Simulation summary

SrNiO3 in Pnma, No. 62 / r²SCAN / net magnetization: 0.00 μ_B/atom
InGaAl2N4 in Pmn21, No. 31 / r2SCAN+rVV10 / net magnetization: 0.00 μ_B/atom